Computed values

compound; symmetry; theory; calculated band gap [eV]
MgAu(CN)₃; C2/m; DFT-r2SCAN; 2.52
KAuO₂; C2/c; DFT-r2SCAN; 2.03
CsK₂Ag₃Sb₂; R-3m; DFT-HSE06; 1.58
BaHfSe₂S; Pnma; r2SCAN+rVV10; 0.98
NbTe₂Br₂; C2/m; DFT-HSE06; 0.74
BaSnS₃; Imma; DFT-HSE06; 0.46
Hg₂FeWO₆; P-1; r2SCAN+U; 0.88
MgH(BH₄); P2₁2₁2₁; DFT-r2SCAN; 6.01